Calculated properties

formula & symmetry & case & theory & remark & result \\
\hline
C interstitial near the polar-face interfaces of SiO$_{2}$ on 4H-SiC, model 3 & - & 0.9 Å into the amorphous SiO2 from interface 1, the Si face, (0001), of 4H-SiC against SiO2, bonded to 1 C + 1 H at charge +2, bonded to 1 C + 1 H + 1 Si at charge -2 & HSE06 & one site in one model; the defect moves or rebonds away from this site & net magnetic moment (spin only) in charge state +1 1 Bohr magnetons; shortest bond length of the C atom, to H, charge state +1 1.082 Å; Q(C) from IAO analysis, charge state +1 -0.42 e; Hirshfeld spin moment of the C atom carrying the most spin, charge state +1 0.66 Bohr magnetons \\
ZnSe & - & Ge substituting for Se (GeSe) & DD-RSH-CAM & - & (4+/2+) level relative to the valence band maximum 0.45 eV; (4+/2+) level's depth below the conduction band minimum 2.63 eV \\
MoF$_{6}$ on Si-terminated Mo$_{3}$Si(110) with 5.2 I atoms per nm² preadsorbed & - & slab cell with a surface area of 1.35 nm² & rev-vdW-DF2 & - & net Bader charge of the adsorbate -1.30 e; ΔΦ (after minus before adsorption) 0.53 eV; highest harmonic vibrational frequency of the adsorbate 657 cm-1 \\
hexagonal ZrB$_{2}$ & P6/mmm & Y diffusion via vacancies, substitutional on the Zr site, paired with V_Zr & RPBE on r²SCAN geometries & not checked against measurements; activation energies built on it missed their lab check & in-plane migration barrier, (001) plane 5.80 eV; E$_{m}$ (3D), upper bound 8.36 eV; peak energy of the highest impurity–vacancy exchange step, measured from the most strongly bound impurity–vacancy pair 4.65 eV \\
amorphous ternary oxide containing gallium and zinc in a mole ratio of 1 to 2 & - & Zn atom (bonded to 4 O; to 5 O without the defect; 2.73 Å from the defect) at an O vacancy (charge +2; the missing O was bonded to 4 Zn; nearest metals Zn at 2.4 Å, Zn at 2.5 Å, Zn at 2.7 Å, Zn at 2.8 Å and Zn at 3.2 Å) & r²SCAN & such values missed their lab check; a learned potential made the glass; the sign means little, as η is near 1 & nuclear quadrupole coupling constant C_Q of ⁶⁷Zn 25.8 MHz; asymmetry parameter η of the electric field gradient tensor 0.91 \\
AlEt3 adsorbed on α-cristobalite SiO2(101) with 4.9 F per nm² & - & adsorbed as the whole molecule, 0.61 per square nanometre & RPBE-D3//r²SCAN+rVV10 & not checked against measurements; counts from the monomer, though the vapour can be largely dimers & adsorption energy (negative if bound) -0.54 eV \\
bare Ti(0001) & - & ordered monolayer of the carboxylic acid C5H10O2 (R-COOH → RCOO* + ½ H2, R = butyl), 4.49 molecules per nm², 1 per cell & optB88-vdW on rev-vdW-DF2 geometries & not checked against measurements; r2SCAN+rVV10's magnetism here may be an artefact; a carboxylate has bent over, and binds through its carbon too; without spin, though the layer may be magnetic & grafting energy per molecule from the vapour onto the ungrafted surface (favourable when negative) -5.39 eV \\
yttrium-doped ZrO$_{2}$, monoclinic P21/c polymorph, 12.5% cation-site substitution, 3.12% of O sites vacant as compensation & - & epitaxial constraint: polar phase (001), biaxial strain -2%, orientation of lowest energy for this phase, 1 SQS, Zr$_{28}$Y$_{4}$O$_{62}$ & r²SCAN+rVV10 & - & Born effective charge Z* of Y (average) 3.97 e; Born effective charge Z* of Zr (average) 5.24 e; Born effective charge Z* of O (average) -2.62 e \\